Simulation summary

[rev-vdW-DF2] Q³ α-cristobalite SiO2(101) surface (4.9 SiOH nm⁻²), band of the Si-O stretch of OH bonded to Si (mixed with the bend of OH bonded to Si; motion of the slab's own bonds; 2 modes per cell) at the reacting site before the step Mo(CO)6 → Mo(CO)5* + CO, cell area 1.6 nm² (remark: not checked against measurements): surface-normal component of the infrared intensity per cell = 180 km/mol
[rev-vdW-DF2] clean Si(001)-2×1, band of the Ge-Si stretch of SiH3 bonded to Ge (mixed with the motion of the slab's own bonds; one mode per cell) at the reacting site after the step SiH4(g) → SiH3* + H* (at neighbouring atoms of two dimers in one row (bare Ge and bare Ge)), 2.4 nm² cell (remark: not checked against measurements; the product may have lower forms): surface-normal component of the infrared intensity per cell = 0.0 km/mol